Computed values

- SrNbAsO6 [P312, no. 149]: r²SCAN electronic part of the relative permittivity (ε_el) 3.79, ionic dielectric constant ε_ion 15.3, refr. index 1.95, Δn 0.316, sub-bandgap reflectance 0.103, electronic contribution to the polarizability 14.0 Å³ per formula unit
- monoclinic silver rhodanide: HSE electronic part of the relative permittivity (ε_el) 4.12, refr. index 2.03, Δn 0.345, sub-bandgap reflectance 0.116, electronic contribution to the polarizability 8.71 Å³ per formula unit